Computed values

compound & space group & functional & volume per atom [Å³/atom] \\
\hline
Li$_{4}$MgZr$_{3}$N$_{6}$ & P3 & DFT (r2SCAN) & 11 \\
Cs$_{2}$C$_{14}$Te$_{3}$ & P-1 & r2SCAN+rVV10 & 21 \\